Calculated properties

second transition state in the aqueous cleavage of the B-N bond of B(NH2)(OH)-NHB(NH2)2 (a cluster model of boron nitride) by water, 3 further explicit waters, in pure water, associative path; at this point: 3 H transfers / B3LYP-D4/C-PCM / length of the B–N bond to the leaving group 1.490 angstrom / magnitude of the imaginary vibrational frequency 1005 cm^-1
transition state of the gas-phase ligand exchange Ru(Me-amd)2(CO)2 + BCl3 → Ru(Me-amd)Cl(CO)2 + BCl2N(C(CH3)(NCH3))(CH3), singlet path, step 2 of 2; Me-amd: N,N'-dimethylacetamidinate / ωB97X-D3(BJ) / d(B–N) for the bond formed by the reaction 1.47 angstrom / MBO(B–N) for the bond formed during the reaction 1.28
transition state of the gas-phase ligand exchange SiH(N(CH3)2)3 + BH3 → SiH2(N(CH3)2)2 + BH2N(CH3)2, singlet reaction channel / ωB97X-D3(BJ) / length of the forming B–N bond 1.49 angstrom / Mayer's bond order for the nascent boron-nitrogen bond 0.95